{"compound": "β-silicon nitride", "system": "K incorporated on the Si sublattice, with the pure elements as reservoirs", "method": "r2SCAN with HSE06 band edges + a polaron self-interaction correction", "remark": "not converged with the cell's size; not checked against measurements", "energy of defect formation with the Fermi level at the gap centre [eV]": 7.30, "stable charge state q at midgap EF [e]": -2}
{"compound": "sinoite (disilicon dinitride oxide)", "system": "Mn in an interstitial position, with the pure elements as reservoirs", "method": "r2SCAN with HSE06 band edges", "remark": "a lower state may be missing; an unsure finite-size correction; not checked against measurements", "energy of defect formation with the Fermi level at the gap centre [eV]": 2.70, "stable charge state q at midgap EF [e]": 2}
{"compound": "aluminum arsenide", "system": "K in an interstitial position, with the pure elements as reservoirs", "method": "rev-vdW-DF2 with HSE06 band edges", "remark": "a lower state may be missing; not checked against measurements", "energy of defect formation with the Fermi level at the gap centre [eV]": 2.53, "stable charge state q at midgap EF [e]": 1}
{"compound": "ZrO2", "space_group": "P42/nmc", "system": "Gd on Zr's site, with the pure elements as reservoirs", "method": "rev-vdW-DF2 with HSE06 band edges", "remark": "the guest's 4f shell is frozen; not checked against measurements", "energy of defect formation with the Fermi level at the gap centre [eV]": 0.86, "stable charge state q at midgap EF [e]": -1}
{"compound": "gallium(III) arsenide", "system": "Li in an interstitial position, with the pure elements as reservoirs", "method": "HSE06", "remark": "a lower state may be missing; not checked against measurements", "energy of defect formation with the Fermi level at the gap centre [eV]": -0.36, "stable charge state q at midgap EF [e]": 1, "energy of formation for net charge +1 with the electron chemical potential at the VBM [eV]": -1.04}
{"compound": "3C-SiC", "space_group": "F-43m", "system": "interstitial Co, with the pure elements as reservoirs", "method": "HSE06", "remark": "a lower state may be missing; a hybrid suits this metal reservoir poorly; not checked against measurements", "energy of defect formation with the Fermi level at the gap centre [eV]": 4.00, "stable charge state q at midgap EF [e]": 1, "energy of formation for net charge +2 with the electron chemical potential at the VBM [eV]": 2.65, "energy of formation for net charge +1 with the electron chemical potential at the VBM [eV]": 2.89, "energy of formation for net charge 0 with the electron chemical potential at the VBM [eV]": 4.41, "energy of formation for net charge -1 with the electron chemical potential at the VBM [eV]": 6.39}
{"compound": "aluminum nitride", "system": "Re incorporated on the Al sublattice, with the pure elements as reservoirs", "method": "r2SCAN with HSE06 band edges", "remark": "not checked against measurements", "energy of defect formation with the Fermi level at the gap centre [eV]": 6.70, "stable charge state q at midgap EF [e]": 1}
{"compound": "germanium", "system": "substitutional Sb dopant, with the pure elements as reservoirs", "method": "HSE06", "remark": "an unsure finite-size correction; not checked against measurements", "energy of defect formation with the Fermi level at the gap centre [eV]": 0.66, "stable charge state q at midgap EF [e]": 1, "energy of formation for net charge +1 with the electron chemical potential at the VBM [eV]": 0.28}
{"compound": "rhombohedral BaTiO3", "space_group": "R3m", "system": "C on Ba's site, with the pure elements as reservoirs", "method": "HSE06", "remark": "not checked against measurements", "energy of defect formation with the Fermi level at the gap centre [eV]": 5.77, "stable charge state q at midgap EF [e]": 2, "energy of formation for net charge +2 with the electron chemical potential at the VBM [eV]": 1.48, "energy of formation for net charge 0 with the electron chemical potential at the VBM [eV]": 8.83}
{"compound": "GeSi3", "space_group": "P-4m2", "system": "Zr incorporated on the Ge sublattice, an ordered alloy, with the pure elements as reservoirs", "method": "rev-vdW-DF2 with HSE06 band edges", "remark": "not checked against measurements", "energy of defect formation with the Fermi level at the gap centre [eV]": 2.09, "stable charge state q at midgap EF [e]": 0.00}
{"compound": "hafnium dioxide", "space_group": "P4_2/nmc", "system": "La incorporated on the Hf sublattice, with the pure elements as reservoirs", "method": "rev-vdW-DF2 with HSE06 band edges", "remark": "not checked against measurements", "energy of defect formation with the Fermi level at the gap centre [eV]": 1.39, "stable charge state q at midgap EF [e]": -1}
{"compound": "zincblende boron phosphide", "system": "Hf incorporated on the B sublattice, with the pure elements as reservoirs", "method": "r2SCAN with HSE06 band edges", "remark": "not converged with the cell's size; not checked against measurements", "energy of defect formation with the Fermi level at the gap centre [eV]": 4.74, "stable charge state q at midgap EF [e]": 1}
{"compound": "hexagonal lanthanum(III) oxide", "system": "As incorporated on the La sublattice, with the pure elements as reservoirs", "method": "rev-vdW-DF2 with HSE06 band edges", "remark": "not checked against measurements", "energy of defect formation with the Fermi level at the gap centre [eV]": 6.03, "stable charge state q at midgap EF [e]": 0.00}
{"compound": "HfZrO4", "space_group": "Cmmm", "system": "Au on Zr's site, with the pure elements as reservoirs", "method": "rev-vdW-DF2 with HSE06 band edges", "remark": "not checked against measurements", "energy of defect formation with the Fermi level at the gap centre [eV]": 11.03, "stable charge state q at midgap EF [e]": -1}
{"compound": "YAl3N4", "space_group": "Cm", "system": "Co incorporated on the Al sublattice, an ordered alloy, on the 2a site with 4 N neighbours at a mean 1.96 Å, with the pure elements as reservoirs", "method": "r2SCAN with HSE06 band edges", "remark": "not checked against measurements", "energy of defect formation with the Fermi level at the gap centre [eV]": 3.89, "stable charge state q at midgap EF [e]": -1}
{"compound": "ferroelectric lithium tantalate", "system": "B in an interstitial position, with the pure elements as reservoirs", "method": "rev-vdW-DF2 with HSE06 band edges", "remark": "a lower state may be missing; not checked against measurements", "energy of defect formation with the Fermi level at the gap centre [eV]": -2.43, "stable charge state q at midgap EF [e]": 3}
{"compound": "zinc-blende InP", "space_group": "F-43m", "system": "interstitial H, with the pure elements as reservoirs", "method": "HSE06", "remark": "not checked against measurements", "energy of defect formation with the Fermi level at the gap centre [eV]": 0.89, "stable charge state q at midgap EF [e]": 1, "energy of formation for net charge +1 with the electron chemical potential at the VBM [eV]": 0.18, "energy of formation for net charge -1 with the electron chemical potential at the VBM [eV]": 2.77}
{"compound": "gallium(III) phosphide", "system": "F incorporated on the P sublattice, with the pure elements as reservoirs", "method": "rev-vdW-DF2 with HSE06 band edges", "remark": "not checked against measurements", "energy of defect formation with the Fermi level at the gap centre [eV]": -0.97, "stable charge state q at midgap EF [e]": 0.00}
{"compound": "2H-MoTe2", "space_group": "P63/mmc", "system": "B on Te's site, with the pure elements as reservoirs", "method": "rev-vdW-DF2 with HSE06 band edges", "remark": "not checked against measurements", "energy of defect formation with the Fermi level at the gap centre [eV]": 2.44, "stable charge state q at midgap EF [e]": -1}
{"compound": "rutile stannic oxide", "system": "Sc incorporated on the Sn sublattice, with the pure elements as reservoirs", "method": "r2SCAN with HSE06 band edges", "remark": "not checked against measurements", "energy of defect formation with the Fermi level at the gap centre [eV]": -3.08, "stable charge state q at midgap EF [e]": -1}
{"compound": "cubic yttrium(III) oxide", "system": "Au in an interstitial position, with the pure elements as reservoirs", "method": "HSE06", "remark": "a lower state may be missing; not checked against measurements", "energy of defect formation with the Fermi level at the gap centre [eV]": 4.57, "stable charge state q at midgap EF [e]": 1, "energy of formation for net charge +4 with the electron chemical potential at the VBM [eV]": -0.76, "energy of formation for net charge +3 with the electron chemical potential at the VBM [eV]": -0.67, "energy of formation for net charge +1 with the electron chemical potential at the VBM [eV]": 1.75}
{"compound": "indium(III) antimonide", "system": "Ru incorporated on the In sublattice, with the pure elements as reservoirs", "method": "rev-vdW-DF2 with HSE06 band edges", "remark": "an unsure finite-size correction; not checked against measurements", "energy of defect formation with the Fermi level at the gap centre [eV]": 1.76, "stable charge state q at midgap EF [e]": 1}
{"compound": "CdI2-type hafnium disulphide", "system": "C in an interstitial position, with the pure elements as reservoirs", "method": "r2SCAN+rVV10 with HSE06 band edges", "remark": "a lower state may be missing; not checked against measurements", "energy of defect formation with the Fermi level at the gap centre [eV]": 3.91, "stable charge state q at midgap EF [e]": 0.00}
{"compound": "zinc-blende InAs", "space_group": "F-43m", "system": "interstitial F, with the pure elements as reservoirs", "method": "HSE06", "remark": "a lower state may be missing; not checked against measurements", "energy of defect formation with the Fermi level at the gap centre [eV]": -2.00, "stable charge state q at midgap EF [e]": -1, "energy of formation for net charge +1 with the electron chemical potential at the VBM [eV]": -1.86, "energy of formation for net charge -1 with the electron chemical potential at the VBM [eV]": -1.79}